Q: What does r2SCAN, against HSE06's band edges give for N on O's site in HfZrO2S2 [P21]?
A: The donor level below the CBM is 2.70 eV, the acceptor ionisation energy (E_A − E_V) is 0.93 eV, the ionisation energy of the defect's deepest level with respect to the closer band edge is 0.93 eV, the E_peak of the acceptor emission is 2.26 eV and the classical barrier for nonradiative carrier capture is 2.14 eV.

Task: estimate the r2SCAN, against HSE06's band edges result for P on S's site in Ag2CdGeS4 [Pna21].
Answer: donor level below the CBM 1.74 eV, ionisation energy of the defect's deepest level with respect to the closer band edge 0.97 eV, acceptor ionisation energy (E_A − E_V) 1.04 eV and E_peak of the acceptor emission 0.88 eV

Q: What does r2SCAN, against HSE06's band edges give for a H_i center in Be2ZnSe3 [Cc, monoclinic]?
A: The donor level below the CBM is 1.96 eV, the ionisation energy of the defect's deepest level with respect to the closer band edge is 1.57 eV, the acceptor ionisation energy (E_A − E_V) is 1.57 eV and the formation energy of H_i⁺ at the VBM is 0.98 eV.

Task: estimate the r2SCAN+rVV10, against HSE06's band edges result for a H_i center in Be5Cu9AgSi5Te20 [I-4, tetragonal].
Answer: donor level below the CBM 1.05 eV, acceptor ionisation energy (E_A − E_V) 0.37 eV, ionisation energy of the defect's deepest level with respect to the closer band edge 0.37 eV and formation energy of H_i⁺ at the VBM 1.53 eV

Task: estimate the r2SCAN+rVV10, against HSE06's band edges result for a H_i center in half-Heusler SnPtTi.
Answer: donor level below the CBM 0.47 eV, acceptor ionisation energy (E_A − E_V) 0.86 eV, ionisation energy of the defect's deepest level with respect to the closer band edge 0.47 eV and formation energy of H_i⁺ at the VBM 0.96 eV

Task: estimate the r2SCAN+rVV10, against HSE06's band edges result for a H_i center in alpha-GeSe.
Answer: donor level below the CBM 0.49 eV, acceptor ionisation energy (E_A − E_V) 0.87 eV, ionisation energy of the defect's deepest level with respect to the closer band edge 0.49 eV and formation energy of interstitial H⁺ with the Fermi level at the valence band maximum (H2 gas reference) 0.70 eV

Task: estimate the r2SCAN, against HSE06's band edges result for a H_i center in In4Rb3I7 [R3, rhombohedral].
Answer: donor level below the CBM 1.82 eV, acceptor ionisation energy (E_A − E_V) 1.22 eV and ionisation energy of the defect's deepest level with respect to the closer band edge 1.22 eV

Q: What does r2SCAN, against HSE06's band edges give for a Ni_Cu center in chalcopyrite AlCuS2?
A: The donor level below the CBM is 2.27 eV, the acceptor ionisation energy (E_A − E_V) is 2.29 eV, the ionisation energy of the defect's deepest level with respect to the closer band edge is 0.89 eV, the E_peak of the acceptor emission is 2.08 eV and the classical barrier for nonradiative carrier capture is 5.85 eV.

Task: estimate the r2SCAN, against HSE06's band edges result for a H_i center in Ba3Si4S [I4/mcm, tetragonal].
Answer: donor level below the CBM 0.28 eV, acceptor ionisation energy (E_A − E_V) 0.98 eV, ionisation energy of the defect's deepest level with respect to the closer band edge 0.28 eV and formation energy of H_i⁺ at the VBM 0.43 eV

Q: What does r2SCAN, against HSE06's band edges give for a H_i center in Sn3MgCa2Te6 [P-3m1, trigonal]?
A: The donor level below the CBM is 0.93 eV, the acceptor ionisation energy (E_A − E_V) is 0.19 eV, the ionisation energy of the defect's deepest level with respect to the closer band edge is 0.19 eV and the formation energy of H_i⁺ at the VBM is 1.69 eV.

Task: estimate the r2SCAN, against HSE06's band edges result for a H_i center in AlCdSbSe [R3m, rhombohedral].
Answer: donor level below the CBM 0.30 eV, acceptor ionisation energy (E_A − E_V) 0.94 eV, ionisation energy of the defect's deepest level with respect to the closer band edge 0.30 eV and formation energy of H_i⁺ at the VBM 1.03 eV

Q: What does a hydrogen-like model (on r2SCAN's band mass) give for a H_i center in Nb8BaO14 [Pbam, orthorhombic] (remark: a hydrogen-like estimate)?
A: The donor level below the CBM is 0.02 eV and the ionisation energy of the defect's deepest level with respect to the closer band edge is 0.02 eV.

Task: estimate the r2SCAN+rVV10, against HSE06's band edges result for a H_i center in AlAuTe2 [I-42d, tetragonal].
Answer: donor level below the CBM 0.77 eV, acceptor ionisation energy (E_A − E_V) 0.41 eV, ionisation energy of the defect's deepest level with respect to the closer band edge 0.41 eV and formation energy of H_i⁺ at the VBM 1.26 eV

Q: What does r2SCAN, against HSE06's band edges give for a H_i center in MgRb2Cl4 [I4/mmm, tetragonal]?
A: The donor level below the CBM is 2.37 eV, the acceptor ionisation energy (E_A − E_V) is 3.87 eV and the ionisation energy of the defect's deepest level with respect to the closer band edge is 2.37 eV.

Q: What does r2SCAN, against HSE06's band edges give for a P_S center in GaAgLi2SiS5 [P2_1, monoclinic]?
A: The donor level below the CBM is 2.62 eV, the acceptor ionisation energy (E_A − E_V) is 1.43 eV, the ionisation energy of the defect's deepest level with respect to the closer band edge is 1.43 eV, the E_peak of the acceptor emission is 1.74 eV and the classical barrier for nonradiative carrier capture is 1.91 eV.

Q: What does r2SCAN, against HSE06's band edges give for a F_i center in Be2SiCN4 [Pc, monoclinic]?
A: The donor level below the CBM is 3.56 eV, the acceptor ionisation energy (E_A − E_V) is 2.94 eV and the ionisation energy of the defect's deepest level with respect to the closer band edge is 2.92 eV.